Computed values

We ran r²SCAN on CaIr2Sb2 (calcium iridium antimonide) (P4/nmm, No. 129) and found that its mean Bader basin volume (Ca) is 14.2 Å³, its mean Bader basin volume (Ir) is 24.9 Å³ and its mean Bader basin volume (Sb) is 21.2 Å³.

When Pd2HfTe3 (palladium hafnium telluride) (P21/m, No. 11) is calculated with r2SCAN+rVV10, the mean Bader basin volume (Pd) is 19.3 Å³, the mean Bader basin volume (Hf) is 14.2 Å³ and the mean Bader basin volume (Te) is 33.4 Å³.